{"formula": "a-SiO2 with an OH site density of 4.1 sites/nm²", "case": "reaction O-[C3H9Si]* + Mo(MeCp)(CO)2(NO) → O-Mo(CO)2(NO)* + [C3H9Si]MeCp (Mo(MeCp)(CO)2(NO) = dicarbonyl(methylcyclopentadienyl)(nitrosyl)molybdenum) at a full inhibitor layer of (dimethylamino)trimethylsilane (bound by SiMe3(NMe2) + H* → SiC3H9* + C2H7N; 2.8 per nm²), less one molecule per cell,, 1.45 nm² cell, gas at 10 Pa", "xc": "transition-state theory on rev-vdW-DF2//r2SCAN+rVV10", "remark": "not checked against measurements; a higher saddle may lie on the way; an unconfirmed saddle; one patch of a glass that a learned potential made; the slab has a lower form; with estimated vibrations", "log10 of the site-normalized net reaction rate in s⁻¹ at 150 °C, with competing channels neglected": -38.9, "log10 of the site-normalized net reaction rate in s⁻¹ at 250 °C, with competing channels neglected": -31.7, "log10 of the site-normalized net reaction rate in s⁻¹ at 350 °C, with competing channels neglected": -26.8}
{"formula": "clean TiN(100) surface", "case": "reaction C4H7O* + H2 → butanal + H* at a full inhibitor layer of butanal (bound by butanal → C4H7O* + ½ H2; 5.6 per nm²), 1.78 nm² cell, gas at 10 Pa", "xc": "transition-state theory on rev-vdW-DF2//r2SCAN+rVV10", "remark": "r2SCAN+rVV10 missed its lab check on layers' densities and losses; the loss may only thin the layer", "log10 of the site-normalized net reaction rate in s⁻¹ at 150 °C, with competing channels neglected": -9.9, "log10 of the site-normalized net reaction rate in s⁻¹ at 250 °C, with competing channels neglected": -6.3, "log10 of the site-normalized net reaction rate in s⁻¹ at 350 °C, with competing channels neglected": -4.1, "log10 of the site-normalized net reaction rate in s⁻¹ at 450 °C, with competing channels neglected": -2.8}
{"formula": "a-HfO2 with an OH site density of 6.7 sites/nm²", "case": "reaction O-H* + Hf(MeCp)2Me2 → O-Hf(MeCp)2Me* + CH4 (Hf(MeCp)2Me2 = dimethylbis(methylcyclopentadienyl)hafnium) at a full inhibitor layer of acetylacetone (enol) (bound by Hacac + OH* → C5H7O2* + H2O; 3.3 per nm²), less one molecule per cell,, 1.19 nm² cell, gas at 10 Pa", "xc": "transition-state theory on ωB97M-V//r2SCAN+rVV10", "remark": "not checked against measurements; a surface atom is drawn up, over an unknown barrier; an unconfirmed saddle; one patch of a glass that a learned potential made; with estimated vibrations", "log10 of the site-normalized net reaction rate in s⁻¹ at 150 °C, with competing channels neglected": -18.2, "log10 of the site-normalized net reaction rate in s⁻¹ at 250 °C, with competing channels neglected": -15.4, "log10 of the site-normalized net reaction rate in s⁻¹ at 350 °C, with competing channels neglected": -13.4}
{"formula": "bare W(110)", "case": "reaction [C4H9S]* + MoCp2H2 → H* + [C4H9S]MoH(C5H5)2 (MoCp2H2 = bis(cyclopentadienyl)dihydridomolybdenum) at a full inhibitor layer of butanethiol (bound by BuSH → C4H9S* + ½ H2; 6.1 per nm²), less one molecule per cell,, 1.48 nm² cell, gas at 10 Pa", "xc": "transition-state theory on rev-vdW-DF2//r2SCAN+rVV10", "remark": "not checked against measurements; from a constrained structure, not a true saddle; other bonds change too; the reference layer relaxed to a lower form; the top may be a constrained point on the way into the layer; with estimated vibrations", "log10 of the site-normalized net reaction rate in s⁻¹ at 150 °C, with competing channels neglected": -34.7, "log10 of the site-normalized net reaction rate in s⁻¹ at 250 °C, with competing channels neglected": -28.3, "log10 of the site-normalized net reaction rate in s⁻¹ at 350 °C, with competing channels neglected": -23.8}
{"formula": "bare Ru(10-10)", "case": "reaction MoO2Cl2 → MoOCl2* + O* at a full inhibitor layer of aniline (bound by aniline → C6H6N* + ½ H2; 3.3 per nm²), 0.92 nm² cell, gas at 10 Pa", "xc": "transition-state theory on rev-vdW-DF2//r2SCAN+rVV10", "remark": "not checked against measurements; an unconfirmed saddle; its electronic state is in doubt; r2SCAN+rVV10's magnetism here may be an artefact; the inhibitors move aside, over an unknown barrier; the product can fall back, so it assumes a further step that takes 1 s; with estimated vibrations", "log10 of the site-normalized net reaction rate in s⁻¹ at 250 °C, with competing channels neglected": -1.6, "log10 of the site-normalized net reaction rate in s⁻¹ at 400 °C, with competing channels neglected": -4.3, "log10 of the site-normalized net reaction rate in s⁻¹ at 550 °C, with competing channels neglected": -5.9}
{"formula": "amorphous Si3N4 surface with 4.3 NH2 nm⁻² and 4.3 NH nm⁻²", "case": "reaction [C6H5O]* + Hf(NMe2)4 → NMe2* + [C6H5O]Hf(NMe2)3 (Hf(NMe2)4 = tetrakis(dimethylamido)hafnium) at a full inhibitor layer of phenol (bound by phenol → C6H5O* + H*; 1.7 per nm²), 1.16 nm² cell, gas at 10 Pa", "xc": "transition-state theory on rev-vdW-DF2//r2SCAN+rVV10", "remark": "not checked against measurements; from a constrained structure, not a true saddle; its edge-sharing tetrahedra may be unusually reactive; one patch of a glass that a learned potential made; the slab has a lower form; with estimated vibrations", "log10 of the site-normalized net reaction rate in s⁻¹ at 150 °C, with competing channels neglected": -17.4, "log10 of the site-normalized net reaction rate in s⁻¹ at 250 °C, with competing channels neglected": -15.0, "log10 of the site-normalized net reaction rate in s⁻¹ at 350 °C, with competing channels neglected": -13.3}
{"formula": "bare Cu(111)", "case": "reaction Ru(EtCp)2 → Ru(EtCp)* + EtCp* (Ru(EtCp)2 = bis(ethylcyclopentadienyl)ruthenium) at a full inhibitor layer of 1,3-diisopropylimidazol-2-ylidene (bound by IiPr → IiPr*; 1.3 per nm²), 1.48 nm² cell, gas at 10 Pa", "xc": "transition-state theory on optB88-vdW//r2SCAN+rVV10", "remark": "not checked against measurements; the product can fall back, so it assumes a further step that takes 1 s; with estimated vibrations", "log10 of the site-normalized net reaction rate in s⁻¹ at 150 °C, with competing channels neglected": -33.0, "log10 of the site-normalized net reaction rate in s⁻¹ at 250 °C, with competing channels neglected": -29.1, "log10 of the site-normalized net reaction rate in s⁻¹ at 350 °C, with competing channels neglected": -26.5}
{"formula": "amorphous MoO3 with 4.1 OH per nm² (a model of molybdenum's native oxide), carrying the product of MoOCl4 → MoOCl3* + Cl*", "case": "reaction MoOCl3* + H2 → MoHCl3(OH)*, 1.46 nm² cell, gas at 10 Pa", "xc": "transition-state theory on rev-vdW-DF2//r2SCAN+rVV10", "remark": "not checked against measurements; one patch of a glass that a learned potential made; the precursor's own reaction is doubtful; the product can fall back, so it assumes a further step that takes 1 s; with estimated vibrations", "log10 of the site-normalized net reaction rate in s⁻¹ at 150 °C, with competing channels neglected": -26.0, "log10 of the site-normalized net reaction rate in s⁻¹ at 250 °C, with competing channels neglected": -23.2, "log10 of the site-normalized net reaction rate in s⁻¹ at 350 °C, with competing channels neglected": -21.4, "log10 of the site-normalized net reaction rate in s⁻¹ at 450 °C, with competing channels neglected": -20.1}
{"formula": "amorphous TiO2 with 4.1 OH per nm²", "case": "reaction HfCl4 → HfCl4* (between the inhibitors) at a full inhibitor layer of trimethoxy(propyl)silane (bound by Si(nPr)(OMe)3 + H* → SiC5H13O2* + CH4O; 2.0 per nm²), 1.46 nm² cell, gas at 10 Pa", "xc": "transition-state theory on rev-vdW-DF2//r2SCAN+rVV10", "remark": "not checked against measurements; from a constrained structure, not a true saddle; one patch of a glass that a learned potential made; the product can fall back, so it assumes a further step that takes 1 s; the top may be a constrained point on the way into the layer; with estimated vibrations", "log10 of the site-normalized net reaction rate in s⁻¹ at 150 °C, with competing channels neglected": 1.9, "log10 of the site-normalized net reaction rate in s⁻¹ at 250 °C, with competing channels neglected": 1.1, "log10 of the site-normalized net reaction rate in s⁻¹ at 350 °C, with competing channels neglected": -1.3}
{"formula": "Si(100)-(2×1) with one Si–NH2 and one Si–H per dimer and all Si–NH2 sites along the same edge of the row", "case": "reaction [C4H9S]* + MoCl5 → Cl* + [C4H9S]MoCl4 at a full inhibitor layer of butanethiol (bound by BuSH + NH2* → C4H9S* + NH3; 3.4 per nm²), 1.18 nm² cell, gas at 10 Pa", "xc": "transition-state theory on optB88-vdW//r2SCAN+rVV10", "remark": "not checked against measurements; with estimated vibrations", "log10 of the site-normalized net reaction rate in s⁻¹ at 250 °C, with competing channels neglected": -4.8, "log10 of the site-normalized net reaction rate in s⁻¹ at 400 °C, with competing channels neglected": -4.2, "log10 of the site-normalized net reaction rate in s⁻¹ at 550 °C, with competing channels neglected": -3.8}
{"formula": "bare Rh(111) surface", "case": "reaction Hf(NMe2)4 → C8H23HfN4* + H* (by C-H scission; Hf(NMe2)4 = tetrakis(dimethylamido)hafnium) at a full inhibitor layer of (dimethylamino)trimethylsilane (bound by SiMe3(NMe2) → SiC5H14N* + ½ H2; 2.0 per nm²), less one molecule per cell,, 0.99 nm² cell, gas at 10 Pa", "xc": "transition-state theory on optB88-vdW//r2SCAN+rVV10", "remark": "not checked against measurements; assumes that the H is carried off; its electronic state is in doubt; r2SCAN+rVV10's magnetism here may be an artefact; with estimated vibrations", "log10 of the site-normalized net reaction rate in s⁻¹ at 150 °C, with competing channels neglected": 3.9, "log10 of the site-normalized net reaction rate in s⁻¹ at 250 °C, with competing channels neglected": 2.2, "log10 of the site-normalized net reaction rate in s⁻¹ at 350 °C, with competing channels neglected": 0.8}
{"formula": "amorphous WO3 with 4.1 OH per nm² (a model of tungsten's native oxide)", "case": "reaction O-H* + MoCl5 → O-MoCl4* + HCl at a full inhibitor layer of ethanol (bound by EtOH + OH* → C2H5O* + H2O; 3.4 per nm²), 1.46 nm² cell, gas at 10 Pa", "xc": "transition-state theory on r2SCAN+rVV10", "remark": "not checked against measurements; a surface atom is drawn up, over an unknown barrier; from a constrained structure, not a true saddle; one patch of a glass that a learned potential made; the products lie above the transition state; with estimated vibrations", "log10 of the site-normalized net reaction rate in s⁻¹ at 250 °C, with competing channels neglected": 2.1, "log10 of the site-normalized net reaction rate in s⁻¹ at 400 °C, with competing channels neglected": 2.0, "log10 of the site-normalized net reaction rate in s⁻¹ at 550 °C, with competing channels neglected": 1.9}
{"formula": "wurtzite CoO(0001) with 5.7 bridging OH per nm² (a model of cobalt's native oxide), carrying the product of RuCp2 → C10H9Ru* + H* (by C-H scission, and then H2O leaves to the gas, taking the surface's OH with it)", "case": "reaction Ru(C5H5)(C5H4)* + H2 → RuH(C5H4)* + CpH, 1.40 nm² cell, gas at 10 Pa", "xc": "transition-state theory on rev-vdW-DF2//r2SCAN+rVV10", "remark": "not checked against measurements; the precursor's own reaction is doubtful; this method nearly closes the oxide's gap", "log10 of the site-normalized net reaction rate in s⁻¹ at 150 °C, with competing channels neglected": -22.1, "log10 of the site-normalized net reaction rate in s⁻¹ at 250 °C, with competing channels neglected": -16.4, "log10 of the site-normalized net reaction rate in s⁻¹ at 350 °C, with competing channels neglected": -12.7, "log10 of the site-normalized net reaction rate in s⁻¹ at 450 °C, with competing channels neglected": -10.1}